Simulation summary

fluorinated bixbyite In<sub>2</sub>O<sub>3</sub>(111) (3.4 bridging F/nm²) after adsorption of 3.4 HF/nm², 1.78 nm² supercell
functional: r2SCAN+rVV10
remark: a rebuilt layer, which a real surface needn't reach
mean QTAIM (Bader) atomic charge in the starting surface, surface O subsequently bonded to 1 added H: -1.25 e
mean QTAIM (Bader) atomic charge of surface O in the modified surface, 1 added H attached: -1.25 e
mean d(O–In) of intact back bonds, pre-modification, surface O receiving 1 added H: 2.148 Å
mean d(O–In) of intact back bonds, post-modification, surface O with 1 added H: 2.224 Å

Nb(110) with 0.8 Cl per nm² on its terrace, etch step *NbCl3 + *Cl → NbCl4(g) (the Nb is an adatom, and takes Cl from the terrace), 1.23 nm² cell
functional: r2SCAN+rVV10
remark: the open-shell product is less sure
ZPE correction to the reaction energy toward the non-interacting products: -0.03 eV

gas-phase dissociative electron attachment e⁻ + Mo(tBu)Cl5 → MoCl5 + tBu⁻
functional: B2GP-PLYP-D3(BJ)//ωB97X-D3(BJ)
remark: not checked against measurements; the neutral has a lower form
reaction threshold energy from thermochemistry at 0 K: 0.64 eV

reaction Al(acac)(CH3)* → Al(acac)* + CH3* on Mo(110), acac: acetylacetonate
functional: optB88-vdW//rev-vdW-DF2
remark: this method puts whole depositions too far uphill
reaction energy for separately adsorbed reactants and products: 0.15 eV

isolated neutral Br–Re atom pair, pair energy minus the sum of the isolated-atom energies, lowest state found
functional: scalar-relativistic Hartree-Fock
remark: not checked against measurements
E<sub>int</sub> at R = 0.35 Å: 8958.8 eV
E<sub>int</sub> at R = 0.4 Å: 6133.4 eV
E<sub>int</sub> at R = 0.45 Å: 4330.3 eV
E<sub>int</sub> at R = 0.5 Å: 3101.7 eV
E<sub>int</sub> at R = 0.6 Å: 1621.7 eV
E<sub>int</sub> at R = 0.7 Å: 910.1 eV

GeH<sub>4</sub> adsorbed on a freestanding MoS<sub>2</sub> monolayer with one S vacancy per 16 top-layer S sites, molecularly adsorbed at 0.72 per nm²
functional: ωB97M-V//r2SCAN+rVV10
remark: not checked against measurements
binding energy to the surface (negative if bound): -0.28 eV

gas-phase dissociation hfac → CF3C(O)CHCO + CF3, parent molecule: the neutral radical of the hexafluoroacetylacetonato ligand
functional: r2SCAN-D4//ωB97X-D3(BJ)
remark: not checked against measurements
bond cleavage energy at 0 K: 0.86 eV

ferroelectric orthorhombic O<sub>2</sub>Zr, Ce substituting for Zr
functional: DD-RSH-CAM
remark: the carriers may be the host's own; a charge may not be stable; not checked against measurements
maximum stable charge state: 2 e
minimum stable charge q<sub>min</sub>: -3 e

reaction Sc(acac)3* → Sc(acac)2* + acac* on Al/Sc-terminated Al3Sc(111), acac: acetylacetonate
functional: rev-vdW-DF2
remark: this method missed its lab check; DFT didn't follow the whole path
E<sub>TS</sub> − E<sub>IS</sub>, with the adsorbed reactant as initial state: 0.54 eV
apparent activation energy relative to the gas-phase reactant: -2.37 eV

a free-standing (010) film of 6 cation layers cut from antipolar orthorhombic (Pbca) Hf0.5Zr0.5O2, indexed on a 10.0 × 5.2 × 5.1 Å cell, Hf and Zr in alternate planes, with 2 H2O taken up on each face per 51 Å² cell
functional: one-shot HSE06 on r2SCAN+rVV10 orbitals and geometries
remark: not checked against measurements; sensitive to the arrangement of H; the k-mesh can miss a band edge
electron affinity χ referenced to the bulk CBM on the side with the higher vacuum level: 2.40 eV
electron affinity from the bulk CBM at the surface with the lower vacuum level: 2.15 eV

Si(100)-(2×1), with one H on each dimer atom, carrying the product of MoO2Br2 → MoOBr2(H)* + O* (with what it took from the surface in brackets), reaction MoHOBr2* + H2 → MoH2Br2(OH)*, surface cell area 1.18 nm²
functional: rev-vdW-DF2//r2SCAN+rVV10
remark: not checked against measurements
reaction energy with the products still adsorbed, referenced to the separated reactants: 0.60 eV

hydroxylated rutile SnO2(110), with 4.7 terminal OH and 4.7 bridging OH per nm², inhibitor layer of butanethiol (bound by BuSH + OH* → C4H9S* + H2O), surface cell area 1.29 nm²
functional: HSE06-D3(BJ)//r2SCAN+rVV10
remark: r2SCAN+rVV10 missed its lab check on layers' densities and losses; this layer may not form
coverage-dependent reaction energy per added molecule (0 to 0.8 molecules per nm²): -0.49 eV
coverage-dependent reaction energy per added molecule (0.8 to 1.6 molecules per nm²): -0.56 eV
coverage-dependent reaction energy per added molecule (1.6 to 2.3 molecules per nm²): -0.37 eV
coverage-dependent reaction energy per added molecule (2.3 to 3.1 molecules per nm²): -0.34 eV
coverage-dependent reaction energy per added molecule (3.1 to 3.9 molecules per nm²): 0.29 eV

shorted MIM capacitor with a wurtzite Al<sub>0.67</sub>Sc<sub>0.33</sub>N(0001) layer and SrRuO<sub>3</sub>(001) electrodes (SrO termination), 8 cation planes thick, ordered alloy with zigzag chains of the rarer cation, cubic perovskite SrRuO3 strained to fit the film, abrupt single-domain model, polarity named as it started, at the interface that the polarization points toward
functional: r2SCAN+rVV10
remark: not checked against measurements; the electrode is strained by up to 6.2%; the film didn't stay uniform, so its phase and any polarization are only the starting ones; an electrode reconstructed
vertical distance between the outermost film cations and the electrode's surface plane: 2.43 Å
buckling of the interfacial electrode plane: 0.86 Å
net charge of the nearer electrode half by Bader partitioning, normalised to interface area: -2.82 e/nm²
mean Bader charge q<sub>Bader</sub> of the film's outermost N: -2.23 e
furthest extent of the film's nitrogen beyond its last cation layer towards the electrode: 0.09 Å

gas-phase reaction Ru(dmbd)(CO)2 + C6H5OH → RuH(OC6H5)(dmbd)(CO)2, second reactant: a molecular model of a phenolic hydroxyl; surface modeled: an oxidised carbon mask, or a resist; dmbd: 2,3-dimethylbutadiene
functional: PBE0-D3(BJ)//ωB97X-D3(BJ) (ωB97X-V for some structures)
remark: not checked against measurements
ΔH<sub>r</sub>(T = 298 K): 3.1 kJ mol⁻¹

crystalline InP (F-43m) containing 6.25 Ge_P impurities per hundred P sites (1.2×10²¹ cm⁻³), without spin-orbit coupling, r2SCAN+rVV10 cell size and shape kept as before doping, periodically spaced neutral dopants
functional: r²SCAN
remark: the same calculation in HSE06 missed its lab check; the mass is rough, as the band is strongly mixed
optical effective mass of the valence-band holes: 0.521 m_0
unscreened plasma frequency: 1.80 eV

AsGa, As-on-Ga antisite, charge +1, spin 1/2, about Td symmetry, nucleus: Ga with 4 As at 2.45 to 2.46 Å, 6.13 Å from the atom with the most spin, mean of 12 alike
functional: r2SCAN on HSE06 geometries
Voronoi atomic spin population ρ: 0.005 electrons

splitting of chemisorbed NH<sub>3</sub> into adsorbed NH<sub>2</sub> and a hydrogen adatom on Al-terminated Al<sub>3</sub>Ti(110)
functional: rev-vdW-DF2
remark: not checked against measurements
reaction energy for separately adsorbed reactants and products: -0.39 eV

perovskite compound BaTiO<sub>3</sub>, pseudomorphic (001) layer, in-plane strain ε<sub>xx</sub> = ε<sub>yy</sub> = -2%, P4mm, pseudocubic axes b ≥ a, one domain, constant-strain conditions at 0 K
functional: LDA
remark: the same calculation in r2SCAN+rVV10 missed its lab check; the cell is polar, so this may be a frozen ferroelectric's response; r2SCAN+rVV10 missed a lab check of how strain shifts anatase's soft mode
out-of-plane ΔP at 1 MV/cm (softer polarity): 2.37 μC/cm2
stored energy density at an out-of-plane field of 1 MV/cm in the softer direction: 1.20 J/cm³

4H-CSi, Fe substituting for C, 4H structure, Fe displaced from the quasi-cubic C site on relaxation, defect charge +2, 2 unpaired spins
functional: r²SCAN
off-centre shift of iron relative to the lattice site: 1.00 Å

diffusion of Ge along the fcc Al Σ5 (210)[001] symmetric tilt GB
functional: PBEsol
remark: the same calculation in r2SCAN missed its lab check
migration energy of the substitutional germanium–aluminum vacancy complex along [001]: 0.49 eV
migration energy of the substitutional germanium–aluminum vacancy complex along [1-20]: 0.54 eV
Ge interstitial(cy) migration barrier along [001]: 0.38 eV
Ge interstitial(cy) migration barrier along [1-20]: 0.70 eV

B20 RuSi, I substituting for Si
functional: HSE06
remark: an unsure finite-size correction; spin-orbit coupling matters here, and is left out; a less sure level; a charge may not be stable; this method missed its lab check
E(3+/2+) - E<sub>VBM</sub>: 0.28 eV
E<sub>CBM</sub> - E(3+/2+): 0.47 eV
E(2+/+) - E<sub>VBM</sub>: 0.40 eV
E<sub>CBM</sub> - E(2+/+): 0.35 eV

amorphous In-Zn oxide (In:Zn = 1:3), In atom (neighbours O at 2.05, 2.07, 2.12, 2.28 and 2.29 Å; nearest metal Zn at 3.07 Å; 4.7 Å from the defect) at an O vacancy (charge +1; the missing O was bonded to 4 Zn; nearest metals Zn at 1.7 Å, Zn at 2.0 Å, Zn at 2.4 Å, Zn at 2.5 Å and Zn at 3.4 Å)
functional: r²SCAN
remark: not checked against measurements; a learned potential made the glass; this method's Ga and In couplings were 30 to 70% too small in two measured radicals; the isotropic part lacks core polarization; this form is never the stable one in HSE06
isotropic part of the ¹¹⁵In hyperfine tensor: 142 MHz
¹¹⁵In HFCC (smallest-magnitude principal component): 138 MHz
principal value of A(¹¹⁵In) with the second-largest magnitude: 139 MHz
strongest principal hyperfine coupling to the indium-115 nucleus: 151 MHz

amorphous In-Ga-Zn oxide (In:Ga:Zn = 2:1:3), Zn atom (bonded to 3 O; to 4 O without the defect; 1.68 Å from the defect) at an O vacancy (charge 0; the missing O was bonded to 2 In and 1 Zn; nearest metals Zn at 1.7 Å, In at 1.9 Å, In at 2.1 Å, In at 3.3 Å and Zn at 3.5 Å)
functional: r²SCAN
remark: such values missed their lab check; a learned potential made the glass; it may ionize in a larger cell
⁶⁷Zn quadrupolar coupling constant C_Q: -21.0 MHz
quadrupolar asymmetry: 0.83

clean monoclinic HfO<sub>2</sub>(-111) surface, etch step *Hf + *OH + HCl(g) → *Hf-Cl + H2O(g) (HCl turning OH into H2O; once the site has reacted with 1 HCl), 1.31 nm² supercell
functional: r2SCAN+rVV10
remark: other bonds change too
change in zero-point energy from the separated reactants to the separated products: 0.04 eV